| Crystal | Space group | Case | Theory | EA [eV] |
|---|---|---|---|---|
| orthorhombic AlGaAsSb(100) surface | No. 25 | 10.5-Å-thick slab | r²SCAN+D3(BJ)-ATM | 4.23 |
| PtTeCl2 | - | atomically thin sheet | r²SCAN+D3(BJ)-ATM | 5.37 |
| K4OBr2 | I4/mmm | (100) surface, 5.1 Å film | PBEsol+D3 | 0.63 |
| monoclinic lanthanum yttrium scandium oxide La2YScO6(010) surface | No. 14 | 5.9-Å-thick slab | DFT-HSE06 | 1.80 |
| BeCdSe2 | Pmn21 | (100) surface, 5.8 Å film | mTASK | 2.58 |
| SrScAgTe3 | P21/m | (100) surface, 16.2 Å film | DFT-HSE06 | 4.37 |
| wolframite-type gallium niobate(010) surface | - | 16.7-Å-thick slab | DFT-r2SCAN | 4.36 |
| Ag2SnSSe2 | Cmc21 | (010) surface, 3.6 Å film | rMS-RPBEl | 3.96 |